Simulation summary

According to PBEsol, a neutral La-site vacancy (VLa) in Ga3 La2 Pd1 Zn4 (P-4m2) (30-atom supercell, referenced to the pure elements) has an E_form of 4.06 eV.
At the optB88-vdW level, a neutral Cu antisite on the Y site (CuY) in Cu1 Ni3 Y2 (P63/mmc) (36-atom supercell, referenced to the pure elements) (remark: doubtful: it includes the strain energy of another functional's geometry) shows an E_form of 0.24 eV.
According to LDA, neutral interstitial Bi (Bi(i)) in Bi1 Sb5 Se6 Te3 (P1) (30-atom supercell, referenced to the pure elements) (remark: doubtful: it includes the strain energy of another functional's geometry) has an E_form of 1.46 eV.
At the r2SCAN+rVV10 level, a neutral S vacancy (next to 1 Co and 3 Ni) in FeCoNi4S8 (I-4m2) (28-atom cell, from the pure elements) shows an E_form of 2.68 eV.
At the vdW-DF2 level, a neutral In-site vacancy (VIn) (site 2 of 2) in Al1 Cu4 In3 O8 (P-3m1) (48-atom supercell, referenced to the pure elements) (remark: doubtful: it includes the strain energy of another functional's geometry) shows an E_form of 5.46 eV.
According to PBEsol, a neutral Si-site vacancy (VSi) in Co1 Ir1 La1 Si2 (I-4m2) (25-atom supercell, referenced to the pure elements) has an E_form of 3.53 eV.
According to PBEsol, a neutral C-site vacancy (VC) (next to 3 Si and 1 Ti) in C4 Nb1 Si2 Ti1 (P3m1) (32-atom supercell, referenced to the pure elements) has an E_form of 1.97 eV.
According to r2SCAN, a neutral Se vacancy (next to 3 Hf) in a sheet of Hf2TaSe6 (27-atom cell, from the pure elements) has an E_form of 3.20 eV.
According to HSE06, a neutral Y-site vacancy (VY) in Ni1 Ru1 Y2 (Fm-3m) (32-atom supercell, referenced to the pure elements) (remark: doubtful: it includes the strain energy of another functional's geometry) has an E_form of 3.95 eV.
According to mBEEF, a neutral Pd-site vacancy (VPd) in Ag1 Ga2 Pd2 Sc1 (P-3m1) (36-atom supercell, referenced to the pure elements) (remark: doubtful: it includes the strain energy of another functional's geometry) has an E_form of 1.86 eV.
At the r2SCAN+D3(BJ) level, a neutral S antisite on the Se site (SSe) (site 2 of 7) in Pt2 S1 Se7 Ti2 (P3m1) (36-atom supercell, referenced to the pure elements) shows an E_form of -0.32 eV.
According to N12, neutral interstitial Si (Si(i)) in C1 Ge6 Si5 Sn2 (P1) (28-atom supercell, referenced to the pure elements) (remark: doubtful: it includes the strain energy of another functional's geometry) has an E_form of 0.08 eV.
According to LDA, a neutral I-site vacancy (VI) in Hg1 I2 Mg1 (P63/mmc) (32-atom supercell, referenced to the pure elements) (remark: doubtful: it includes the strain energy of another functional's geometry) has an E_form of 3.64 eV.
At the r2SCAN level, a neutral H interstitial in Cu2Si (P-62m) (27-atom cell, Cu-rich) shows an E_form of 1.56 eV.
At the PBEsol level, a neutral Li interstitial in Ba2HfSe4 (P21/m) (28-atom cell, from the pure elements) shows an E_form of -0.39 eV.
At the PET-OMat-S (machine-learned potential) level, a neutral Zn-site vacancy (VZn) (site 3 of 8) in S5 Se1 Te2 Zn8 (P3m1) (48-atom supercell, referenced to the pure elements) shows an E_form of 2.78 eV.